Simulation summary

With r2SCAN+rVV10, we obtain for C2H4/Si0.5Ge0.5(100) with OH bonded to the dimer Si and H bonded to the dimer Ge, alternating from side to side along the row (0.82 intact molecules per nm²) (remark: one random arrangement of the alloy; at best metastable, as a reacted form is lower in r2SCAN+rVV10) a shortest adsorbate-surface C(ads)···H(surf) contact (non-bonded) of 2.26 Å, a largest change in C-C bond length on adsorption of 0.004 Å and a largest-magnitude change in C-H bond length on adsorption (signed) of 0.001 Å.
With r2SCAN+rVV10, we obtain for CH4 on OH-terminated Si(111), all top-layer Si dangling bonds capped by OH (0.87 intact molecules per nm²) (remark: an idealized termination) a shortest adsorbate-surface C(ads)···H(surf) contact (non-bonded) of 2.39 Å and a largest-magnitude change in C-H bond length on adsorption (signed) of 0.002 Å.